| Crystal | Symmetry | Functional | Result |
|---|---|---|---|
| La4SnBiO | Cmcm, #63 | r²SCAN+rVV10 | electrons per atom (filled shells, O 2p) 4.7; band centre from the Fermi level (filled shells, O 2p) -5.11 eV |
| Co2FeGe | P4/mmm, #123 | r2SCAN | electrons per atom (filled shells, Co 3d) 7.9; band centre from the Fermi level (filled shells, Co 3d) -2.63 eV; electrons per atom (filled shells, Fe 3d) 6.6; band centre from the Fermi level (filled shells, Fe 3d) -3.64 eV; electrons per atom (filled shells, Ge 4s) 1.4; band centre from the Fermi level (filled shells, Ge 4s) -10.19 eV |
| K3Si(NO3)F6 | P63/mmc | r2SCAN | electrons per atom (filled shells, K 3p) 6.0; band centre from the valence band top (filled shells, K 3p) -11.31 eV; electrons per atom (filled shells, Si 3p) 0.6; band centre from the valence band top (filled shells, Si 3p) -5.90 eV; electrons per atom (filled shells, N 2p) 1.8; band centre from the valence band top (filled shells, N 2p) -7.53 eV |
| CsRuH2Cl8 | C2/m | r²SCAN+rVV10 | electrons per atom (filled shells, Cl 3p) 5.3; band centre from the valence band top (filled shells, Cl 3p) -1.85 eV |
| Pb2Bi2Se2S3 | P-3m1, #164 | r²SCAN+rVV10 | electrons per atom (filled shells, Pb 6s) 1.9; band centre from the valence band top (filled shells, Pb 6s) -7.25 eV; electrons per atom (filled shells, Pb 6p) 1.5; electrons per atom (filled shells, Bi 6s) 2.0; band centre from the valence band top (filled shells, Bi 6s) -10.45 eV; electrons per atom (filled shells, Bi 6p) 2.3 |
| LaNiSb | P63mc | r2SCAN | electrons per atom (filled shells, La 5d) 2.1; band centre from the Fermi level (filled shells, La 5d) -2.51 eV; electrons per atom (filled shells, La 4f) 0.2; band centre from the Fermi level (filled shells, La 4f) -1.65 eV; electrons per atom (filled shells, Ni 3d) 9.0; band centre from the Fermi level (filled shells, Ni 3d) -1.54 eV |
| Y6P5F | C2/m, #12 | r2SCAN | electrons per atom (filled shells, Y 4d) 2.0; band centre from the Fermi level (filled shells, Y 4d) -3.54 eV; electrons per atom (filled shells, P 3p) 4.0; band centre from the Fermi level (filled shells, P 3p) -3.22 eV; electrons per atom (filled shells, F 2p) 5.6; band centre from the Fermi level (filled shells, F 2p) -7.27 eV |
| MgPd6Zn5 | Cmmm, #65 | r2SCAN | electrons per atom (filled shells, Pd 4d) 9.6; band centre from the Fermi level (filled shells, Pd 4d) -3.37 eV; electrons per atom (filled shells, Zn 3d) 10; band centre from the Fermi level (filled shells, Zn 3d) -7.51 eV |